## β-gallium(III) oxide (space group C2/m, no. 12), P-on-O substitution, 4i lattice site, nearest-neighbour shell of 3 Ga atoms, mean separation 1.87 Å
r2SCAN with HSE06 band edges + a polaron self-interaction correction results
remark: the host's gap may be too narrow; this method missed its lab check
transition level above valence band (+1/0): 3.31 eV
transition level below conduction band (+1/0): 0.89 eV

## alpha-quartz silica, Pb-on-Si substitution, spin-polarized, total moment 1 μB at charge state -1 and 0 μB at charge state -2
HSE06 results
transition level above valence band (-1/-2): 4.98 eV
transition level below conduction band (-1/-2): 2.84 eV

## oxygen interstitial defect in a-In-Zn-O, In/Zn = 1/2, at a site where it rests at charge 0 as a peroxide ion, with O bonded to In at 2.18 Å, In at 2.23 Å, In at 2.32 Å, and O bonded to Zn at 2.02 Å, Zn at 2.05 Å, Zn at 2.27 Å
HSE06 results
remark: a learned potential made the glass; not checked against measurements, and a related check on crystals missed; one site in one model; includes a lasting rearrangement of the glass
transition level above valence band (0/-2): 1.39 eV

## ferroelectric LiTaO3 (space group R3c), interstitial Al
r2SCAN with HSE06 band edges + a polaron self-interaction correction results
remark: a lower state may be missing; the host's gap is unsure; the guest may have taken a host atom's site
transition level above valence band (+3/+2): 4.89 eV
transition level below conduction band (+3/+2): 0.54 eV

## cubic dysprosia, Mg-on-Dy substitution, lattice site of multiplicity 8 and Wyckoff letter a, bonded to 6 O, bond lengths averaging 2.28 Å
HSE06 results
remark: a charge may not be stable; the host's gap may be too narrow; not checked against measurements; 4f levels left out
transition level above valence band (+3/+2): 0.31 eV
transition level below conduction band (+3/+2): 5.16 eV
transition level above valence band (+2/+1): 0.40 eV
transition level below conduction band (+2/+1): 5.07 eV

## Al on B's site in free-standing monolayer h-BN
dielectric-dependent range-separated hybrid r2SCAN results
remark: such values missed their lab check
transition level above valence band (0/-1): 5.90 eV
transition level relative to the vacuum level (0/-1): -1.95 eV

## HfO2 (space group Pca21), C on O's site next to C on O's site, in its lowest form at each charge
DD-r2SCAN results
remark: not checked against measurements
transition level above valence band (+1/0): 3.93 eV
pressure coefficient of the transition level's height above the valence band (+1/0): -3 meV/GPa
pressure coefficient of the transition level's depth below the conduction band (+1/0): 15 meV/GPa

## tausonite (STO), W-on-Ti substitution
r2SCAN with HSE06 band edges + a hydrogenic model with r2SCAN's band mass results
remark: spin-orbit coupling matters here, and is left out; less sure for a partly filled d or f shell; the host's gap is unsure
transition level above valence band (+2/+1): 3.33 eV
transition level below conduction band (+2/+1): 0.00 eV
transition level above valence band (+1/0): 3.33 eV
transition level below conduction band (+1/0): 0.00 eV

## InAl7N8 (space group Cm), C on In's site, an ordered alloy
HSE06 results
remark: a charge may not be stable; the host's gap may be too narrow; this method missed its lab check
transition level above valence band (+1/0): 3.87 eV
transition level below conduction band (+1/0): 0.68 eV
transition level above valence band (0/-1): 3.93 eV
transition level below conduction band (0/-1): 0.62 eV

## 4H-silicon carbide (space group P6$_3$mc, no. 186), Ga-on-Si substitution, at a hexagonal (h) Si lattice site, total spin moment 1 μB in the 0 charge state and 0 μB in the -1 charge state
HSE06 results
transition level above valence band (0/-1): 0.21 eV
transition level below conduction band (0/-1): 2.93 eV
lab value: SiC (4H, P63mc): defect level above the valence band = 0.3 eV (for Ga, acceptor), defect level above the valence band = 290 meV (for Ga, acceptor, Hall effect)

## monoclinic zirconium dioxide (space group P2$_1$/c, no. 14), Si-on-Zr substitution, spin-polarized, total moment 1 μB at charge state -1 and 0 μB at charge state -2
HISS results
remark: this method missed its lab check
transition level above valence band (-1/-2): 5.68 eV
transition level below conduction band (-1/-2): 0.46 eV

## GeAsSe (space group Pnna), interstitial Si
r2SCAN+rVV10 with HSE06 band edges results
remark: a lower state may be missing; the guest may have taken a host atom's site
transition level above valence band (+1/0): 1.02 eV
transition level below conduction band (+1/0): 1.25 eV